{"formula": "silicon carbide", "sg": "P63mc, #186", "case": "Si-site As at an a-type TED, 4H polytype, b = 1/3⟨11-20⟩, line direction [0001], slip plane (1-100), lowest-energy core found, defect spacing 10.1 Å along the line", "xc": "r2SCAN", "distance from As to its nearest atom (at the core, charge 0) [Å]": 1.92, "Löwdin charge of As (at the core, charge 0) [e]": 0.72, "Hirshfeld moment of As (at the core, charge 0) [μB]": 0.03, "distance of its best site from the core's centre (charge 0) [Å]": 1.1, "excess Voronoi volume of its best site in the clean core (charge 0) [%]": 36.3}